[PBEsol ΔSCF on r²SCAN+rVV10 geometries] AlN(10-10) fully covered with Al-NH2 and N-H groups (one NH2 per top Al, one H per top N), Cl atom (in Cl3Si; bonded to Si; Cl-Si 2.21 Å) of the adsorbed product of the step N-H* + SiCl4 → N-SiCl3* + HCl, 1.08 nm⁻² coverage (remark: not checked against measurements; the product may have lower forms): core-level Cl 2p3/2 binding-energy shift (relative to Cl bonded to Si in gaseous SiCl4) = -4.57 eV
[r²SCAN ΔSCF on r²SCAN+rVV10 geometries] Si(111) with a full monolayer of H, one bound to each top Si atom, Cl atom (bonded to Si of the surface) of reacted SOCl2 (split into ClOS (on Si) and Cl (on Si)), 0.87 nm⁻² coverage (remark: not checked against measurements; other products may be lower): core-level Cl 2p3/2 binding-energy shift (relative to Cl bonded to S in gaseous SOCl2) = -2.40 eV, initial-state part of the Cl 2p3/2 shift (relative to Cl bonded to S in gaseous SOCl2) = -0.79 eV, final-state (screening) part of the Cl 2p3/2 shift (relative to Cl bonded to S in gaseous SOCl2) = -1.61 eV
[r²SCAN ΔSCF on r²SCAN+rVV10 geometries] pristine copper (111) substrate, Cl atom (bonded to C, and to Cu of the surface) of intact adsorbed CH3Cl, 1.14 nm⁻² coverage (remark: not checked against measurements): core-level Cl 2p3/2 binding-energy shift (relative to Cl bonded to C in gaseous CH3Cl, after adding the adsorbate-free surface's work function) = -1.25 eV, initial-state part of the Cl 2p3/2 shift (relative to Cl bonded to C in gaseous CH3Cl, after adding the adsorbate-free surface's work function) = 1.66 eV, final-state (screening) part of the Cl 2p3/2 shift (relative to Cl bonded to C in gaseous CH3Cl, after adding the adsorbate-free surface's work function) = -2.91 eV
[HSE06 ΔSCF on r²SCAN+rVV10 geometries] bare m-ZrO2(-111) surface, Cl atom (in Cl3Ti; bonded to Ti) of the adsorbed product of the step TiCl3* → TiCl2* + Cl* (earlier: TiCl4 dissociates at its bond to Cl), 0.75 nm⁻² coverage (remark: not checked against measurements; the product may have lower forms): core-level Cl 2p3/2 binding-energy shift (relative to Cl bonded to Ti in gaseous TiCl4) = -2.18 eV
[r²SCAN ΔSCF on r²SCAN+rVV10 geometries] pristine tungsten (110) substrate, Cl atom (in AlCl2; bonded to Al, and to W of the surface) of the adsorbed product of the step AlCl3 → AlCl2* + Cl*, 0.88 nm⁻² coverage (remark: not checked against measurements; the product may have lower forms): core-level Cl 2p3/2 binding-energy shift (relative to Cl bonded to Al in gaseous AlCl3, after adding the adsorbate-free surface's work function) = -2.98 eV, initial-state part of the Cl 2p3/2 shift (relative to Cl bonded to Al in gaseous AlCl3, after adding the adsorbate-free surface's work function) = 0.09 eV, final-state (screening) part of the Cl 2p3/2 shift (relative to Cl bonded to Al in gaseous AlCl3, after adding the adsorbate-free surface's work function) = -3.07 eV
[r²SCAN ΔSCF on r²SCAN+rVV10 geometries] pristine platinum (111) substrate, Cl atom (in Cl3Si; bonded to Si; one of 3 alike) of reacted Si2Cl6 (split into Cl3Si (on Pt), Cl2Si (on Pt) and Cl (on Pt)), 0.94 nm⁻² coverage (remark: not checked against measurements; other products may be lower): core-level Cl 2p3/2 binding-energy shift (relative to Cl bonded to Si in gaseous Si2Cl6, after adding the adsorbate-free surface's work function) = -1.94 eV, initial-state part of the Cl 2p3/2 shift (relative to Cl bonded to Si in gaseous Si2Cl6, after adding the adsorbate-free surface's work function) = 0.03 eV, final-state (screening) part of the Cl 2p3/2 shift (relative to Cl bonded to Si in gaseous Si2Cl6, after adding the adsorbate-free surface's work function) = -1.97 eV
[PBEsol ΔSCF on r²SCAN+rVV10 geometries] (110) surface of molybdenum with a 2×1 superstructure of oxygen in threefold hollows at half-monolayer coverage, Cl atom (bonded to 3 Mo of the surface) of reacted ClF3 (split into Cl (on Mo) and 3 × F (on Mo)), 0.89 nm⁻² coverage (remark: not checked against measurements; other products may be lower): core-level Cl 2p3/2 binding-energy shift (relative to Cl bonded to 3 F in gaseous ClF3, after adding the adsorbate-free surface's work function) = -8.59 eV
[r²SCAN ΔSCF on r²SCAN+rVV10 geometries] bare Co(0001), Cl atom (bonded to 3 Co of the surface) of the adsorbed product of the step MoO2Cl2 → MoO2Cl* + Cl*, coverage 1.19 per nm² (remark: not checked against measurements; the product may have lower forms): core-level Cl 2p3/2 binding-energy shift (relative to Cl bonded to Mo in gaseous MoO2Cl2, after adding the adsorbate-free surface's work function) = -2.92 eV, initial-state part of the Cl 2p3/2 shift (relative to Cl bonded to Mo in gaseous MoO2Cl2, after adding the adsorbate-free surface's work function) = -0.07 eV, final-state (screening) part of the Cl 2p3/2 shift (relative to Cl bonded to Mo in gaseous MoO2Cl2, after adding the adsorbate-free surface's work function) = -2.85 eV